Calculated properties

compound & case & method & remark & result \\
\hline
clean (0001) surface of β-Si3N4 & F atom (bonded to C, and to Si of the surface) of intact adsorbed CHF3, coverage 0.67 per nm² & HSE06 ΔSCF on r2SCAN+rVV10 geometries & its lab check passed, but had no case like this; the surface is metastable, as it has a lower form; at best metastable, as a reacted form is lower; less sure, as electrons probably drifted into a level that the hole pulls down & binding energy Eb of the fluorine 1s level with respect to the vacuum level of the surface without adsorbates (calibrated to one measured line) 693.95 eV \\
bare, unpassivated NiSi(010) (space group No. 62, Pnma setting, b shortest) & F atom (bonded to Ta, and to Ni of the surface) of intact adsorbed TaF5, coverage 0.89 per nm² & r2SCAN ΔSCF on r2SCAN+rVV10 geometries & its lab check passed, but had no case like this; the thin slab distorts; the surface is metastable, as it has a lower form; partly dissociated, with a bond stretched by over 18%; at best metastable, as a reacted form is lower & F 1s binding energy (referenced to the Fermi level, calibrated to one measured line) 685.02 eV \\
fluorinated m-HfO2(-111) slab with 18.3 F atoms per nm² of surface & F atom (bonded to Si; one of 3 alike) of intact adsorbed SiF4, coverage 0.76 per nm² & r2SCAN ΔSCF on r2SCAN+rVV10 geometries & its lab check passed, but had no case like this; the surface is metastable, as it has a lower form & binding energy Eb of the fluorine 1s level with respect to the vacuum level of the surface without adsorbates (calibrated to one measured line) 694.14 eV \\
sandwich of non-crystalline Al2O3 between tungsten (110) slabs enriched in oxygen by 6.2 atoms per nm² & added F atom (bonded to 1 Al at 1.81 Å and 1 W at 2.06 Å with an angle of 126°; 1.8 Å into the amorphous Al2O3 from the electrode's outer plane) at F on O's site (1.8 Å into the amorphous Al2O3 from the electrode's outer plane) in a stack & PBEsol ΔSCF on r2SCAN geometries & atoms' shifts narrowly missed their lab check; one small model of the interface; the stack has a lower, rebuilt form; includes a wider rearrangement of the stack; atoms move off their sites; the oxide's binding energies are probably too high & F 1s BE (vs. EF, calibrated to one measured line) 685.66 eV \\
bare Co(0001) & F atom (bonded to N; one of 3 alike) of intact adsorbed NF3, coverage 1.19 per nm² & r2SCAN ΔSCF on r2SCAN+rVV10 geometries & its lab check passed, but had no case like this; at best metastable, as a reacted form is lower & F 1s binding energy (referenced to the Fermi level, calibrated to one measured line) 685.70 eV \\
clean TiN(100) surface & F atom (bonded to C; one of 2 alike) of intact adsorbed CF3, coverage 0.86 per nm² & RPBE ΔSCF on r2SCAN+rVV10 geometries & its lab check passed, but had no case like this; the hole is probably overscreened in this small cell & F 1s binding energy (referenced to the Fermi level, calibrated to one measured line) 687.38 eV \\
clean InP(110) surface & F atom (bonded to C; one of 6 alike) of intact adsorbed hexafluoroacetylacetone (enol), coverage 0.68 per nm² & r2SCAN ΔSCF on r2SCAN+rVV10 geometries & its lab check passed, but had no case like this & binding energy Eb of the fluorine 1s level with respect to the vacuum level of the surface without adsorbates (calibrated to one measured line) 692.62 eV \\
Cu(100) (clean surface) & F atom (bonded to 2 Cu of the surface; one of 2 alike) of reacted XeF2 (split into Xe (on Cu) and 2 × F (on Cu)), coverage 0.99 per nm² & PBEsol ΔSCF on r2SCAN+rVV10 geometries & its lab check passed, but had no case like this; other products may be lower & F 1s binding energy (referenced to the Fermi level, calibrated to one measured line) 682.94 eV \\
bare wurtzite ZnO(10-10) & F atom (bonded to 3 Zn of the surface) of the adsorbed product of the step WF5* → WF4* + F* (earlier: WF6 dissociates at its bond to F), coverage 0.75 per nm² & r2SCAN ΔSCF on r2SCAN+rVV10 geometries & its lab check passed, but had no case like this; the product may have lower forms & binding energy Eb of the fluorine 1s level with respect to the vacuum level of the surface without adsorbates (calibrated to one measured line) 690.22 eV \\
non-crystalline SiO2 carrying 4.1 OH per nm² of surface & F atom (in F2Ge; bonded to Ge; one of 2 alike) of the adsorbed product of the step O-H* + O-GeF3* → (O)2GeF2* + HF (earlier: GeF4 binds at O-H and loses F as HF), coverage 0.69 per nm² & r2SCAN ΔSCF on r2SCAN+rVV10 geometries & its lab check passed, but had no case like this; one small patch, and a learned potential made the glass; the surface is metastable, as it has a lower form; the product may have lower forms & binding energy Eb of the fluorine 1s level with respect to the vacuum level of the surface without adsorbates (calibrated to one measured line) 692.76 eV \\
bare AlN(10-10) & F atom (bonded to B) of intact adsorbed BF3, coverage 1.08 per nm² & r2SCAN ΔSCF on r2SCAN+rVV10 geometries & its lab check passed, but had no case like this; at best metastable, as a reacted form is lower; a bond of the surface opens & binding energy Eb of the fluorine 1s level with respect to the vacuum level of the surface without adsorbates (calibrated to one measured line) 691.05 eV \\
amorphous Al2O3 film on amorphous SiO2 & added F atom (bonded to 2 Al at 1.90 to 1.91 Å with an angle of 169°; 2.9 Å into the amorphous Al2O3 from the interface) at an O vacancy with added 2 F (charge 0; 1.8 Å into the amorphous Al2O3 from the interface) in a stack & r2SCAN ΔSCF on HSE06 geometries & atoms' shifts narrowly missed their lab check; one small model of the interface; includes a wider rearrangement of the stack & F 1s core-electron binding energy (CEBE) relative to Ev of amorphous Al2O3, after one-point calibration to experiment 684.70 eV \\